Simulation summary

When B2 cobalt monosilicide (uniaxial strain ε = +0.5% along [001]) is calculated with HSE06, the volume per atom is 10.5 Å³ per atom.